Simulation summary

monoclinic CsAuF5 (#12) by PBEsol -> lowest zone-center optical phonon frequency (negative if imaginary) 49.70 1/cm
tetragonal ordered Sc0.5Al0.5N (#141), biaxially strained by -1.5% in the (110) plane by PBEsol -> lowest zone-center optical phonon frequency (negative if imaginary) 155.6 1/cm
orthorhombic Cu2ZnSiSe2Te2 (#42), -2% uniaxial deformation along [001] by r2SCAN -> lowest zone-center optical phonon frequency (negative if imaginary) 55.48 1/cm
orthorhombic ordered Nb0.5Ta0.5Mo2 (#65), strained +3% in shear between [100] and [001] by PET-OMat-S (machine-learned potential) -> lowest zone-center optical phonon frequency (negative if imaginary) 152.6 1/cm
Pt2Mo-type VNi2 (Immm), +2% uniaxial strain along [001] by MEAM (force field) (remark: doubtful: it relaxed to a cell whose proportions differ from the given one's by over 8%) -> lowest zone-center optical phonon frequency (negative if imaginary) 218.1 1/cm
MoCo3 (Pmmn) by SevenNet-0 (machine-learned potential) -> lowest zone-center optical phonon frequency (negative if imaginary) 114.7 1/cm
Pb3GeSe4 (P4/mmm), on the lattice of Pb3SnSe4 by HSE06 -> lowest zone-center optical phonon frequency (negative if imaginary) -134.2 1/cm
rhombohedral PtSe (#160) by r2SCAN -> lowest zone-center optical phonon frequency (negative if imaginary) 78.89 1/cm
monoclinic Sc6As2PSe3 (#12) by HSE06 -> lowest zone-center optical phonon frequency (negative if imaginary) 96.27 1/cm
Sc4Nb3Se (Cmmm) by r2SCAN -> lowest zone-center optical phonon frequency (negative if imaginary) -71.25 1/cm
orthorhombic La2CuC (#71) by MACE-MPA-0 (machine-learned potential) -> lowest zone-center optical phonon frequency (negative if imaginary) 58.37 1/cm
tetragonal WRuNi2 (#119) by PBEsol -> lowest zone-center optical phonon frequency (negative if imaginary) 150.6 1/cm, ab-plane electron-phonon resistivity at 300 K 22.87 uOhm cm, phonon-limited electrical resistivity ρ_c at 300 K 16.69 uOhm cm, electron-phonon coupling parameter 0.325, mean free path of electrons at 300 K 5.735 nm
FeGe2 (I4/mcm), +2.4% biaxial strain in the (110) plane, other dimensions held by SevenNet-0 (machine-learned potential) -> lowest zone-center optical phonon frequency (negative if imaginary) -74.07 1/cm
tetragonal BeHg2MgTe4 (#82) by r2SCAN -> lowest zone-center optical phonon frequency (negative if imaginary) 28.31 1/cm
orthorhombic ordered YSc0.5In0.5N2 (#65), -3% uniaxial deformation along [010] by PBEsol (remark: doubtful: two programs disagree under PBEsol) -> lowest zone-center optical phonon frequency (negative if imaginary) 37.42 1/cm
cubic strontium aluminum niobate (Sr2AlNbO6) (#225), biaxially strained by +0.5% in the (110) plane by r2SCAN -> lowest zone-center optical phonon frequency (negative if imaginary) 39.24 1/cm, direction-averaged optical dielectric constant 4.237, direction-averaged n(0) 2.058
tetragonal CdY2Ag (#123), ε_biax = +2.4% in the (001) plane, all other strains zero by HSE06 -> lowest zone-center optical phonon frequency (negative if imaginary) 66.01 1/cm
tetragonal ordered Cs0.5K0.5NaS (#99) by PBEsol -> lowest zone-center optical phonon frequency (negative if imaginary) 70.37 1/cm, direction-averaged optical dielectric constant 3.821, direction-averaged n(0) 1.955, birefringence Δn (n_e − n_o) 0.007
orthorhombic ordered Mg0.25Cd0.25Zn0.5O (#65), strained +1.5% in shear between [010] and [001] by PBEsol -> lowest zone-center optical phonon frequency (negative if imaginary) -71.83 1/cm
tetragonal lutetium arsenate (LuAsO4) (#88), lattice fixed to that of LuVO4 by r²SCAN+D3(BJ)-ATM -> lowest zone-center optical phonon frequency (negative if imaginary) 120.3 1/cm, direction-averaged optical dielectric constant 3.790, direction-averaged n(0) 1.947, birefringence Δn (n_e − n_o) -0.048
rhombohedral Co2NiSn4 (#166), lattice fixed to that of Co2AgSn4 by r2SCAN -> lowest zone-center optical phonon frequency (negative if imaginary) 79.86 1/cm
orthorhombic Mg2CdPt3Zn2 (#71) by PBEsol -> lowest zone-center optical phonon frequency (negative if imaginary) 72.77 1/cm
L12 TiPt3 (#221), at 8 GPa by HSE06 -> lowest zone-center optical phonon frequency (negative if imaginary) 110.5 1/cm
Au3In (Pmmn) by MACE-MPA-0 (machine-learned potential) -> lowest zone-center optical phonon frequency (negative if imaginary) 32.94 1/cm